crystal, case, theory, remark, result
GaAs, "silicon substituting for gallium, charge +1, Td symmetry, local vibrational mode: the only one, 3-fold degenerate", r2SCAN, -, isotope shift of the harmonic wavenumber (³⁰Si in place of ²⁸Si at the defect's Si) -10.2 cm-1
Si, "interstitial silicon, charge -1, spin 1/2, about C2v symmetry, nucleus: Si with 4 Si at 2.36 Å, 5.37 Å from the atom with the most spin, mean of 4 alike", PBEsol on HSE06 geometries, probably depends on the cell's size; sensitive to the k-mesh; the isotropic part lacks core polarization, isotropic ²⁹Si hyperfine coupling a -8.50 MHz; axial ²⁹Si hyperfine coupling b (A∥ = a + 2b) -0.15 MHz
"single Cu adatom at an Mn-substituted B-type step of Cu(111), with every second edge atom replaced by Mn", -, transition-state theory on RPBE with PBEsol's prefactor, the same calculation in r2SCAN+rVV10 missed its lab check on barriers; the added element's arrangement is assumed, rate per path of hopping on the terrace (25 °C) 7.1e+10 s⁻¹
GaAs (F-43m) with Ge on 6.25% of the As sites (1.4×10²¹ cm⁻³), "periodic array of neutral dopants, at the undoped r2SCAN lattice, no spin-orbit coupling", HSE06 on r2SCAN geometries, not checked against measurements, "dopant scattering potential for holes (rms matrix element times cell volume, between states 0.78 Å⁻¹ apart and 0.29 eV from the band edge) 110 eV Å³"
amorphous Ga-Zn-O with Ga:Zn = 1:1, "O atom (bonded to 1 Ga and 2 Zn; to 1 Ga and 3 Zn without the defect; 2.66 Å from the defect) at interstitial H (charge +1; as a hydroxyl; nearest metals Ga at 2.4 Å, Ga at 2.6 Å, Zn at 2.6 Å, Zn at 2.6 Å and Zn at 2.6 Å)", HSE06 on r2SCAN geometries, such values missed their lab check; a learned potential made the glass; includes a lasting rearrangement of the glass, quadrupole coupling C_Q of ¹⁷O 5.18 MHz
amorphous InGaZnO_x (In/Ga/Zn molar ratio 3/1/2), "In atom (bonded to 6 O; 2.36 Å from the defect) at an O vacancy holding one H (charge -1; as H on metal; the missing O was bonded to 2 In, 1 Ga and 1 Zn; nearest metals Zn at 1.9 Å, Ga at 2.0 Å, In at 2.1 Å, In at 2.4 Å and Ga at 3.4 Å)", r2SCAN, "not checked against measurements; a learned potential made the glass; it may ionize in a larger cell; metals trap two of the electrons, and in HSE06 such forms are almost never as stable as charge +1; without the cell's charged background, about 0.2 eV higher per unit of positive charge; with the core hole its sign may differ", initial-state In 1s binding-energy shift (relative to its element's mean in the defect-free film) 0.15 eV; initial-state In 1s binding-energy shift (relative to the same atom without the defect) 0.40 eV
polar orthorhombic (Pca21) Hf0.5Zr0.5O2 with Ca on 3.12% of the cation sites and compensating vacancies on 1.56% of the O sites, "(111) film at -3% biaxial strain, one quasi-random Zr16Hf15CaO63 cell, uniform polarization reversal through the tetragonal structure", HSE06 on r2SCAN+rVV10 geometries, not checked against measurements, switching barrier 27.5 meV per formula unit
"SiO₂(101) (α-cristobalite, single SiOH: 4.9 nm⁻²)", "C atom (in C6H16HfN2; bonded to 3 H and N; one of 2 alike) of the adsorbed product of the step O-H* + O-Hf(NEtMe)3* → (O)2Hf(NEtMe)2* + HNEtMe (earlier: Hf(NEtMe)4 binds at O-H and loses NEtMe as HNEtMe), coverage 0.61 per nm²", r2SCAN on r2SCAN+rVV10 geometries, the product may have lower forms, "Bader charge of C (ground state) 0.33 e; Bader charge of C (with the core hole, counting its charge) -0.76 e; adsorbate's gain of Bader electrons with the core hole (which overstates the charge transfer) 0.11; range of the initial-state C 1s shifts over the like atoms (highest less lowest) 0.19 eV"